Task: estimate the GGA-PBEsol result for Cd₃MnMg₄S₄Te₄ (space group Cm, #8) (remark: doubtful: the result may have an error that comes from the set-up or the analysis).
Answer: mean electron effective mass 0.23 m_e

Q: What does r²SCAN give for BaSr2MgTe4 (space group Imma)?
A: The mean electron effective mass is 0.26 m_e.

Q: What does TASK give for 8H-SiC (space group P63mc) (-2.4% biaxial strain in the (11-20) plane)?
A: The mean electron effective mass is 0.35 m_e.
In the lab, unstrained SiC (6H, P63mc) shows an electron mass of 0.61 m_e.

Q: What does r2SCAN+rVV10 give for C₁₂H₈AgN₅O₃ (space group C2, #5) (at 1.5 gigapascals)?
A: The mean electron effective mass is 1.96 m_e.

Task: estimate the HLE16 result for Lu₆TeO₁₂ (space group R-3, #148) (with the lattice vectors of Bi₆TeO₁₂).
Answer: mean electron effective mass 1.52 m_e

Q: What does GGA-PBEsol give for the lead cadmium telluride PbCd₃Te₄ (space group R3m, #160)?
A: The mean electron effective mass is 0.16 m_e.

Q: What does r²SCAN give for Bi₂Al₄GaInSb₄ (space group Cm, #8)?
A: The mean electron effective mass is 0.03 m_e.

Task: estimate the LMBJ result for the tin zirconium oxide SnZrO₃ (space group Amm2, #38) ((010) plane strained biaxially by +1%).
Answer: mean electron effective mass 0.43 m_e

Task: estimate the r²SCAN result for AsOF (space group Cc, #9) ((100) plane strained biaxially by +2%).
Answer: mean electron effective mass 0.89 m_e

Q: What does TPSS give for the hafnium oxide HfO₃ (space group Cmcm, #63) ((010) plane strained biaxially by +1%)?
A: The mean electron effective mass is 1.01 m_e.

Q: What does GGA-PBEsol give for Cu2GaInO4 (space group P-3m1)?
A: The mean electron effective mass is 0.46 m_e.

Task: estimate the HSE06+D3 result for CH₄N₂S (space group P2₁2₁2, #18) (at 0.5 gigapascals).
Answer: mean electron effective mass 1.12 m_e

Task: estimate the vdW-DF-C09 result for cubic BaZrO3 (space group Pm-3m).
Answer: mean electron effective mass 0.47 m_e

Q: What does r²SCAN give for Lu₂MgSiO₆ (space group R-3, #148)?
A: The mean electron effective mass is 0.43 m_e.

Task: estimate the GGA-PBEsol result for LiHTe (space group Pmc2₁, #26) (ε_biax = +2.25% in the (100) plane, all other strains zero) (remark: doubtful).
Answer: mean electron effective mass 0.50 m_e

Q: What does r²SCAN give for PbCl2-type CdF₂ ((010) plane strained biaxially by +2%)?
A: The mean electron effective mass is 0.36 m_e.
Measurements on unstrained CdF2 (Fm-3m) find an electron mass of 0.4 m_e.

Task: estimate the r2SCAN+D4 result for C₆H₈S₄ (space group P1, #1) (at 4 gigapascals).
Answer: mean electron effective mass 2.78 m_e

Q: What does r2SCAN+D3(BJ) give for C2N2S3 (space group Pnma) (at 8 GPa) (remark: doubtful)?
A: The mean electron effective mass is 0.65 m_e.

Task: estimate the HSE result for Zr2Pt2GaBi (space group I-42d) (+1% biaxial strain in the (110) plane).
Answer: mean electron effective mass 0.72 m_e

Q: What does LDA give for delafossite AgAlO2 (space group R-3m) (-0.75% uniaxial strain along [11-20])?
A: The mean electron effective mass is 0.51 m_e.

Q: What does r2SCAN+rVV10 give for C10H8Br2F2N2Pd (space group P-1) (at 1 GPa)?
A: The mean electron effective mass is 1.68 m_e.

Task: estimate the r2SCAN+D3(BJ) result for C₂₆H₁₀F₂N₄S₂ (space group P-1, #2) (at 3 gigapascals) (remark: doubtful: the cell isn't fully relaxed).
Answer: mean electron effective mass 0.86 m_e

Task: estimate the GGA-PBEsol result for wurtzite CdSe ([11-20]–[0001] shear strain: +6.75%).
Answer: mean electron effective mass 0.05 m_e
Experimentally, unstrained CdSe (P63mc) has an electron mass of 0.13 m_e (mean value).

Task: estimate the rVV10 result for alpha-O (space group C2/m, #12) (at 1.5 gigapascals).
Answer: mean electron effective mass 1.92 m_e

Task: estimate the LDA result for a freestanding sheet of Sn₄Se₃Te (with the lattice vectors of Ge₄Se₃Te) (remark: doubtful: the gap is so narrow that the bands may be inverted).
Answer: mean electron effective mass 0.40 m_e

Task: estimate the r²SCAN result for the barium strontium yttrium oxide BaSrY₂O₅ (space group P-1, #2) (P-1 ordered phase, 100% dissimilar pairs).
Answer: mean electron effective mass 0.74 m_e

Task: estimate the GGA-PBEsol result for the magnesium cadmium zinc selenide Mg₃Cd₂ZnSe₆ (space group P3m1, #156).
Answer: mean electron effective mass 0.12 m_e

Q: What does r²SCAN give for the sodium lithium zinc telluride NaLiZnTe₂ (space group P3m1, #156)?
A: The mean electron effective mass is 0.15 m_e.

Task: estimate the r²SCAN result for Zn5SnS5Se (space group Pm).
Answer: mean electron effective mass 0.37 m_e

Q: What does TASK give for 3R-WS₂ ([1-100]–[11-20] shear strain: +4.5%) (remark: doubtful)?
A: The mean electron effective mass is 0.61 m_e.

Task: estimate the mTASK result for ZnBaGe₂O₆ (space group R-3, #148) (with the lattice vectors of SrZnGe₂O₆).
Answer: mean electron effective mass 0.44 m_e

Q: What does HSE give for CuLiPb₂S₂F₂ (space group P-4m2, #115) ((001) plane strained biaxially by -3.6%)?
A: The mean electron effective mass is 0.32 m_e.